DFT results

With r2SCAN+rVV10, we obtain for As1 Li1 Sn1 [R-3m] a cell volume per atom of 21.9 Å³/atom. With r2SCAN+rVV10, we obtain for RbHgCl3 [Pnma] a cell volume per atom of 31.9 Å³/atom. With r²SCAN, we obtain for ordered Hf0.5Zr0.5O2 [P-1] a cell volume per atom of 11.6 Å³/atom. With r²SCAN, we obtain for LuAl3C3 [P63/mmc] a cell volume per atom of 12.1 Å³/atom. Calculations on Bi1 O7 Ti8 [Cmmm] with r²SCAN yield a cell volume per atom of 12.4 Å³/atom. With HSE06, we obtain for Sc2 Si1 Te1 [R-3m] a cell volume per atom of 23.0 Å³/atom. With r²SCAN, we obtain for Ag5 Sn3 [Cmcm] a cell volume per atom of 20.8 Å³/atom. With r²SCAN, we obtain for perovskite SrHfS3 a cell volume per atom of 23.3 Å³/atom.